First-principles data

Q: What does PET-OMat-S+D3(BJ) (machine-learned potential) give for a neutral Ga-on-P antisite in AlGaNP (Pmn2_1) (32-atom host supercell, chemical potentials taken from the elemental phases)?
A: The formation energy E_f is 2.58 eV.

Task: estimate the SevenNet-l3i5 (machine-learned potential) result for a neutral As-on-Ga antisite (site 4 of 4) in AsGa4In3P6 (Cm) (28-atom host supercell, chemical potentials taken from the elemental phases).
Answer: formation energy E_f 1.60 eV

Task: estimate the r2SCAN+rVV10 result for a neutral P-on-Sb antisite (site 2 of 3) in ordered InP0.625Sb0.375 (Pm) (32-atom host supercell, chemical potentials taken from the elemental phases).
Answer: formation energy E_f -0.52 eV

Q: What does optB88-vdW give for a neutral Hf-site vacancy (next to 3 C and 3 N) in CHfNZr (P3m1) (32-atom host supercell, chemical potentials taken from the elemental phases) (remark: doubtful: it includes the strain energy of another functional's geometry)?
A: The formation energy E_f is 6.84 eV.

Task: estimate the MACE-MPA-0 (machine-learned potential) result for a neutral H-site vacancy (10-fold site) in a sheet of BrH2Lu (32-atom host supercell, chemical potentials taken from the elemental phases).
Answer: formation energy E_f 1.21 eV

Task: estimate the SCAN+rVV10 result for a neutral Al-site vacancy in AgAlGeS4 (I-4) (35-atom host supercell, chemical potentials taken from the elemental phases) (remark: doubtful: it includes the strain energy of another functional's geometry).
Answer: formation energy E_f 6.50 eV

Task: estimate the DFT-PBEsol result for a neutral H interstitial in Mo2NbO10V (P4mm) (28-atom host supercell, chemical potentials taken from the elemental phases).
Answer: formation energy E_f 1.47 eV

Q: What does DFT (LDA) give for a neutral Rh-site vacancy in RhSi2Ti2 (P4/mbm) (30-atom host supercell, chemical potentials taken from the elemental phases) (remark: doubtful: it includes the strain energy of another functional's geometry)?
A: The formation energy E_f is 3.77 eV.

Q: What does BLYP give for a neutral Ti-on-In antisite in MgTi4InC2 (P-6m2) (32-atom cell, from the pure elements) (remark: doubtful: it includes the strain energy of another functional's geometry)?
A: The formation energy E_f is 0.71 eV.

Q: What does DFT-r2SCAN give for a neutral vanadium-on-Sc antisite in B8ScV3 (P6/mmm) (48-atom host supercell, chemical potentials taken from the elemental phases)?
A: The formation energy E_f is 1.10 eV.

Task: estimate the PET-MAD-S 1.6 (machine-learned potential) result for a neutral P-site vacancy (site 4 of 5) in ordered Ta0.25Nb0.75P (P1) (32-atom host supercell, chemical potentials taken from the elemental phases).
Answer: formation energy E_f 3.89 eV

Task: estimate the DFT-HSE06 result for a neutral N-site vacancy (next to 6 Sc) in N8Sc7Y (Fm-3m) (32-atom host supercell, chemical potentials taken from the elemental phases) (remark: doubtful: it includes the strain energy of another functional's geometry).
Answer: formation energy E_f 3.74 eV